{"compound": "Hf3 N8 Sc5", "space_group": "R-3m, no. 166", "system": "P at the N position (P_N) (next to 3 Hf and 3 Sc), on 1 of 16 sublattice sites", "method": "TM", "remark": "doubtful: it includes the strain energy of another functional's geometry", "substitution energy [eV]": 3.6}
{"compound": "C1 Cd1 N2 (11-20)", "space_group": "R-3m, no. 166", "system": "5.3 Å thick", "method": "DFT-HSE06", "surface energy [J/m²]": 0.5}
{"compound": "Ir2 Pt1", "space_group": "Cmcm, no. 63", "system": "Ni at the Pt position (Ni_Pt), on 1 of 12 sublattice sites", "method": "DFT-HSE06", "density of states within about 0.4 eV of the Fermi level [states/eV per atom]": 0.844}
{"compound": "Al3 Ge1 V12", "space_group": "Pmmm, no. 47", "system": "Ga at the Al position (Ga_Al) (site 2 of 2), on 1 of 6 sublattice sites", "method": "DFT-PBEsol", "substitution energy [eV]": -0.3}
{"compound": "MgZn2-type BaMg2 (10-10)", "system": "5.7 Å thick", "method": "N12", "density of states within about 0.2 eV of the Fermi level [states/eV per atom]": 1.047}
{"compound": "Ge2 O5 Sr1", "space_group": "C2/c, no. 15", "system": "In at the Ge position (In_Ge) (6-fold site), on 1 of 8 sublattice sites", "method": "r²SCAN+D3(BJ)", "substitution energy [eV]": 2.0}
{"compound": "Ag3 In3 Mg1 (10-11)", "space_group": "R-3, no. 148", "system": "12.7 Å thick", "method": "r²SCAN+SOC", "remark": "doubtful: it includes the strain energy of another functional's geometry", "surface energy [J/m²]": 0.8}
{"compound": "Ru1 Sb3 Zr5", "space_group": "P63/mcm, no. 193", "system": "neutral missing Sb atom (v_Sb), relative to the pure elements, supercell of 36 atoms", "method": "PET-MAD-S 1.6 (machine-learned potential)", "formation energy [eV]": 3.1}
{"compound": "Nb3 S4", "space_group": "P63/m, no. 176", "system": "Br at the S position (Br_S) (6-fold site), Br doping level: 4.17%", "method": "DFT-r2SCAN", "density of states within about 0.4 eV of the Fermi level [states/eV per atom]": 0.413}
{"compound": "C5 Nb1 Zr5 (100)", "space_group": "C2/m, no. 12", "system": "4.9 Å thick", "method": "DFT-HSE06", "work function [eV]": 3.4}
{"compound": "Cu2ZnSiSe4", "space_group": "Pmn21", "system": "Sb substituting for Cu, 1 in 8", "method": "r²SCAN+SOC", "remark": "doubtful: it includes the strain energy of another functional's geometry", "substitution energy [eV]": 2.7}
{"compound": "In2 Se3 Zr1", "space_group": "P21/m, no. 11", "system": "S at the Se position (S_Se) (3-fold site), on 1 of 12 sublattice sites", "method": "DFT-HSE06", "calculated widest gap near the Fermi level [eV]": 0.288, "calculated gap between filled and empty levels [eV]": 0.288}
{"compound": "ordered Hg0.5Zn0.5S0.5Se0.5", "space_group": "Cm, no. 8", "method": "DFT-HSE06", "formation energy [eV per atom]": -0.5}
{"compound": "Ru1 V3 Zr2 (10-10)", "space_group": "P63/mmc, no. 194", "system": "4.5 Å thick", "method": "DFT-r2SCAN", "density of states within about 0.2 eV of the Fermi level [states/eV per atom]": 1.287}
{"compound": "ordered Si0.5Ge0.5S2", "space_group": "P21, no. 4", "method": "rVV10", "bulk modulus [GPa]": 19}
{"compound": "Mo1 Ti1 V2", "system": "slab cut parallel to the (110) plane, thickness of about 9 Å, with substitution of the outermost Ti by Zr", "method": "DFT-HSE06", "density of states within about 0.2 eV of the Fermi level [states/eV per atom]": 0.985}
{"compound": "N4 Nb3 Zr1", "space_group": "P-6m2, no. 187", "method": "r²SCAN+D3(BJ)-ATM+SOC", "density of states within about 0.2 eV of the Fermi level [states/eV per atom]": 0.218}
{"compound": "Pt1 S6 Sn2", "space_group": "R-3, no. 148", "method": "PET-OMat-S+D3(BJ) (machine-learned potential)", "remark": "doubtful: it relaxed to a cell whose proportions differ from the given one's by over 8%", "lowest optical phonon at the zone centre (negative if imaginary) [cm⁻¹]": 74.49}
{"compound": "Fe1 Ir2 Pd1", "space_group": "R3m, no. 160", "method": "DFT-r2SCAN", "remark": "doubtful; without LO-TO splitting", "highest zone-center phonon frequency [cm⁻¹]": 288}
{"compound": "Ti5Co4Al", "space_group": "P4/mmm", "system": "(110) surface, 4.1 Å film", "method": "DFT-PBEsol", "work function [eV]": 4.1}
{"compound": "Fr1 Li1 Po1", "space_group": "P4/nmm, no. 129", "system": "neutral H interstitial (H_i), 24 atoms per supercell", "method": "DFT-r2SCAN", "calculated widest gap near the Fermi level [eV]": 1.625, "calculated gap between filled and empty levels [eV]": 0.000}
{"compound": "Zr5TiZn6", "space_group": "Cmmm", "system": "(010) surface, 6.9 Å film", "method": "HSE12", "remark": "doubtful: it includes the strain energy of another functional's geometry", "surface energy [J/m²]": 1.9}
{"compound": "Mg2Rh", "space_group": "I4/mmm", "system": "(110) surface, 8.9 Å film", "method": "DFT-PBEsol", "work function [eV]": 4.1}
{"compound": "ordered Sr0.5Ca1.5AgPd", "space_group": "P-4m2, no. 115", "method": "DFT-HSE06", "remark": "doubtful: it includes the strain energy of another functional's geometry", "energy of mixing from SrCa3Pd4 and SrCa3Ag4 in the P4/mmm structure [meV/atom]": -2.289}
{"compound": "Ag1 F1 Pb1 Se1", "space_group": "P4/nmm, no. 129", "system": "neutral H interstitial (H_i), relative to the pure elements, supercell of 32 atoms", "method": "r²SCAN+SOC", "remark": "doubtful: it includes the strain energy of another functional's geometry", "formation energy [eV]": 1.6}
{"compound": "Nb1 Pt9 Zr2", "space_group": "P4/mmm, no. 123", "system": "Fe at the Pt position (Fe_Pt) (site 2 of 4), on 1 of 18 sublattice sites", "method": "DFT-HSE06", "substitution energy [eV]": 2.5}
{"compound": "1T-PtTe2", "system": "Ta at the Pt position (Ta_Pt), on 1 of 9 sublattice sites", "method": "PET-MAD-S 1.6 (machine-learned potential)", "remark": "doubtful: it relaxed to a cell whose proportions differ from the given one's by over 8%", "substitution energy [eV]": 0.9}
{"compound": "Cr1 V4", "space_group": "R-3m, no. 166", "system": "neutral missing Cr atom (Va_Cr), 35 atoms per supercell", "method": "DFT-r2SCAN", "density of states within about 0.4 eV of the Fermi level [states/eV per atom]": 1.250}
{"compound": "Ba1 F6 In1 V1", "space_group": "P3m1, no. 156", "system": "neutral He interstitial (He_i), relative to the pure elements, supercell of 27 atoms", "method": "DFT-PBEsol", "formation energy [eV]": 0.8}
{"compound": "Co2Hf3Si4", "space_group": "C2/m", "method": "DFT-r2SCAN", "lattice constant a [Å]": 9.820, "lattice constant b [Å]": 3.853, "lattice constant c [Å]": 7.426, "density [g/cm³]": 9.537, "mean distance to the nearest neighbour [Å]": 2.396, "β of the conventional cell [°]": 108.4}
{"compound": "Ag1 Hf6 Sb2", "system": "slab cut parallel to the (10-10) plane, ~13 Å thick, indexed on the ordered crystal's axes", "method": "DFT-PBEsol", "lattice constant a [Å]": 3.684, "lattice constant b [Å]": 7.683, "mean distance to the nearest neighbour [Å]": 2.835, "height between the outermost atoms [Å]": 11.47}
{"compound": "Al1 Ni1 Rh1 Y2", "system": "slab cut parallel to the (100) plane, ~8 Å thick, indexed on the ordered crystal's axes", "method": "DFT-PBEsol", "density of states within about 0.2 eV of the Fermi level [states/eV per atom]": 0.864}